Calculated properties

MoF₆* on CO-precovered Mo(110), 10.7 CO nm⁻² (cell cross-section 1.12 nm^2) was studied in rev-vdW-DF2, where its smallest bond length between F of the adsorbate and Mo of the surface equals 2.11 Å and its longest Mo-F bond length in the adsorbate equals 2.03 Å. a free-standing Hf₀.₅Zr₀.₅O₂ slab (parent phase: polar orthorhombic Pca21, orientation: (010), cation layers: 8) (polar c axis, layer-by-layer Hf/Zr ordering, 2 adsorbed H₂O per face per 27 Å² surface unit cell) was studied in r2SCAN+rVV10 (remark: not checked against measurements), where its surface relaxation of the metal-layer spacing d_3,4 compared with the bulk crystal (first layer outermost, mean of both surfaces) equals -0.2 %. a freestanding ZrO₂ membrane with (1̄11) faces and 6 cation layers, derived from the monoclinic P21/c polymorph (clean surfaces, 1 substitutional Sn for Zr in a 44 Å² lateral cell, dopants at the film centre) was studied in one-shot HSE06 on r2SCAN+rVV10 orbitals and geometries (remark: not checked against measurements), where its solution energy (taking up rutile SnO2 and giving off monoclinic ZrO2) equals 0.620 eV per Sn. A kink on the close-packed B-type step (triangular microfacet) on the (111) surface of Rh (rhodium) (space group Fm3̄m) (unreconstructed, from vicinal (17 19 9), kink spacing 12.0 Å, terrace width 7.7 Å, averaged over Rh atoms with coordination number 11 (cutoff 3.20 Å)) was studied in DFT (PBEsol), where its displacement u⊥ from the bulk lattice site (normal to the vicinal plane, positive outwards) equals 0.03 Å, its mean bond-length relaxation (d − d_bulk)/d_bulk equals -0.2 % and its centroid of the occupied d-projected DOS with respect to EF equals -2.94 eV. Within HSE06 ΔSCF on r2SCAN geometries, a Zn atom (neighbours O at 1.87, 1.88 and 1.88 Å; nearest metal Zn at 2.99 Å; 2.47 Å from the defect) at an O vacancy (charge +2; the missing O was bonded to 4 Zn; nearest metals Zn at 1.9 Å, Zn at 2.0 Å, Zn at 2.2 Å, Zn at 2.5 Å and Zn at 3.4 Å) in a-InGaZnO (In:Ga:Zn = 1:1:4) (remark: not checked against measurements; a learned potential made the glass; includes a lasting rearrangement of the glass; without the cell's charged background, about 0.2 eV higher per unit of positive charge) is found to have a Zn 2p chemical shift in binding energy, referenced to the average of all Zn sites in the defect-free film of 0.81 eV. Within PBEsol ΔSCF on r2SCAN+rVV10 geometries, a surface Hf atom (bonded to 3 O and 3 F; 2.7 Å below the adsorbate-free surface's top heavy atom) beside intact adsorbed H2O2 on amorphous HfO₂ with 6.7 F atoms/nm² (at a coverage of 0.84/nm²) (remark: its lab check passed, but had no case like this; one small patch, and a learned potential made the glass; the surface is metastable, as it has a lower form; its calibration, in a metal, may not carry over; a bond of the surface opens; less sure for a transition metal in a compound) is found to have a binding energy Eb of the hafnium 4f7/2 level with respect to the vacuum level of the surface without adsorbates (calibrated to one measured line) of 22.38 eV. the gas-phase abstraction MoHCp(CO)3 + CH3 → MoCp(CO)3 + CH4 was studied in r2SCAN-D4//ωB97X-D3(BJ) (remark: the same calculation in ωB97M-V missed its lab check on transition metals' reaction enthalpies), where its enthalpy of reaction at 298 K equals -138.9 kJ mol⁻¹. Within ωB97M-V/C-PCM//B3LYP-D4, the aqueous oxidation of the Si-P bond of SiH2(OH)-PH2 (a cluster model of phosphorus-doped silicon) by ClO⁻ (multistep oxidation in 1 M etchant with 3 extra explicit solvent waters) (remark: this method missed its lab check) is found to have a G_rel of the reactant complex (RC) at 25 °C, with the infinitely separated reactants set to zero of 14.9 kJ mol⁻¹, a first transition-state free energy referenced to the reactants at infinite separation (silicon–oxygen bond formation, 25 °C) of 32.4 kJ mol⁻¹, a ΔGIM relative to the sum of the isolated reactants (adduct intermediate, T = 25 °C) of 19.2 kJ mol⁻¹, a relative free energy of the second TS (reference: separated reactants), P–O bond forming as the Si–P and O–Cl bonds break, 25 °C of 41.9 kJ mol⁻¹ and a Gibbs energy ΔG of the post-reactive complex relative to the reactants at infinite separation (25 °C) of -395.0 kJ mol⁻¹. The reaction O-H* + SbCl3 → O-SbCl2* + HCl (first ligand exchange) on hydroxylated α-Al₂O₃(0001) surface (15.3 bridging OH nm⁻²) (periodic surface cell, 1.37 nm²) was studied in HSE06-D3(BJ)//r2SCAN+rVV10 (remark: r2SCAN+rVV10 missed its lab check on barriers; a higher saddle may lie on the way), where its energy barrier measured from the adsorbed state equals 0.88 eV, its ETS − E(separated reactants) equals -0.29 eV and its Ea,rev (from an intermediate) equals 0.74 eV. Within DFT (r2SCAN), K on La's site in hexagonal La2O3 (space group P-3m1) is found to have a dNN(K–O) at q = 0 of 2.41 Å, an off-center distance of the K dopant, charge state 0 of 0.25 Å, a dNN(K–O) at q = -2 of 2.54 Å and an off-center distance of the K dopant, charge state -2 of 0.07 Å. Within r2SCAN ΔSCF on r2SCAN+rVV10 geometries, a surface Pt atom (bonded to 9 Pt, and to C and Mo of the adsorbate; 0.1 Å above the adsorbate-free surface's top heavy atom; one of 2 alike) beside reacted Mo(CO)6 (split into C5MoO5 (on Pt) and CO (on Pt)) on Pt(111) (clean surface) (at a coverage of 0.94/nm²) (remark: its lab check passed, but had no case like this; other products may be lower) is found to have a BE(Pt 4f7/2) relative to the Fermi edge with single-line experimental calibration of 71.38 eV, a Pt 4f7/2 relative binding energy (substrate line set to zero) of 0.32 eV, an initial-state part of BE(Pt 4f7/2) − BE(substrate Pt 4f7/2) of 0.13 eV and a core-hole screening contribution to the Pt 4f7/2 BE shift relative to the substrate signal of 0.19 eV. anatase TiO2 (I41/amd) with Ce on 3.12% of the Ti sites (9.1×10²⁰ cm⁻³) (periodic array of neutral dopants, at the undoped r2SCAN lattice, no spin-orbit coupling) was studied in LAK on r2SCAN geometries (remark: not checked against measurements), where its doping shift ΔEv of the lowest-energy component of the split VB edge equals -0.194 eV, its spectral weight of the lowest VBM-derived level equals 9 %, its valence band edge shift due to doping (second split component from the bottom) equals 0.008 eV and its spectral weight of the second-lowest sublevel of the split valence band edge equals 82 %.